## monoclinic hafnia, S substitutional on O complexed with a La substitutional on Hf (S_O–La_Hf), charge 0, spin 1/2, on the O site with 3 Hf at a mean 2.08 Å, about C1 symmetry, nucleus: Hf with 6 O at 2.05 to 2.20 Å and 1 S at 2.49 Å, 2.49 Å from the atom with the most spin
HSE06 hybrid DFT results
remark: this charge is never the stable one; the isotropic part lacks core polarization
A_iso(¹⁷⁷Hf): -11.8 MHz
dipolar ¹⁷⁷Hf hyperfine coupling constant T (A∥ = a_iso + 2T): -0.63 MHz